| compound | symmetry | case | method | ΔE_f [eV] |
|---|---|---|---|---|
| RbNaCuP | #11 | neutral phosphorus monovacancy, supercell size: 32 atoms, reference: pure elements | DFT (r2SCAN) | 3.68 |